Calculated properties

4H-SiC (space group P63mc), interstitial Mo, 4H polytype, neutral | PBEsol (remark: from a small supercell, whose images affect the defect strongly; the force constants are rough) | on-site force constant of Mo (softest direction): 25.2 eV/Å² | on-site force constant of Mo (intermediate direction): 47.2 eV/Å² | on-site force constant of Mo (stiffest direction): 47.2 eV/Å²
Si, substitutional Mo (MoSi), charge state 0, 2 unpaired spins | r2SCAN | on-site force constant of Mo (in any direction): 13.7 eV/Å²
α-Ga2O3 (space group R-3c), Mo on Ga's site, charge +3 | PBEsol | on-site force constant of Mo (softest direction): 31.9 eV/Å² | on-site force constant of Mo (intermediate direction): 40.2 eV/Å² | on-site force constant of Mo (stiffest direction): 40.2 eV/Å²
ZnO, Mo substitutional on Zn (MoZn), defect charge of +4 | HSE06 (remark: rough, as an atom is too loosely held to be harmonic) | on-site force constant of Mo (softest direction): 53.4 eV/Å² | on-site force constant of Mo (intermediate direction): 59.0 eV/Å² | on-site force constant of Mo (stiffest direction): 59.0 eV/Å²
rutile SnO2, Mo substitutional on Sn (MoSn), defect charge of +2 | PBEsol | on-site force constant of Mo (softest direction): 22.7 eV/Å² | on-site force constant of Mo (intermediate direction): 26.1 eV/Å² | on-site force constant of Mo (stiffest direction): 36.8 eV/Å²
corundum (Al2O3), Mo substitutional on Al (MoAl), charge state 0, 3 unpaired spins | r2SCAN | on-site force constant of Mo (softest direction): 30.8 eV/Å² | on-site force constant of Mo (intermediate direction): 35.8 eV/Å² | on-site force constant of Mo (stiffest direction): 35.8 eV/Å²
zincblende BP, Mo substitutional on B (MoB), charge state +1, 2 unpaired electrons | HSE06 (remark: from a small supercell, whose images affect the defect strongly) | on-site force constant of Mo (in any direction): 22.2 eV/Å²
AlN, Mo substitutional on Al (MoAl), defect charge of +3 | r2SCAN | on-site force constant of Mo (softest direction): 38.2 eV/Å² | on-site force constant of Mo (intermediate direction): 46.7 eV/Å² | on-site force constant of Mo (stiffest direction): 46.7 eV/Å²
monoclinic HfO2 (space group P21/c), Mo on Hf's site, charge +2 | r2SCAN | on-site force constant of Mo (softest direction): 32.4 eV/Å² | on-site force constant of Mo (intermediate direction): 34.5 eV/Å² | on-site force constant of Mo (stiffest direction): 36.5 eV/Å²
diamond (C), Mo interstitial (Mo_i), charge state q = 0 | r2SCAN | on-site force constant of Mo (softest direction): 60.3 eV/Å² | on-site force constant of Mo (intermediate direction): 69.1 eV/Å² | on-site force constant of Mo (stiffest direction): 79.1 eV/Å²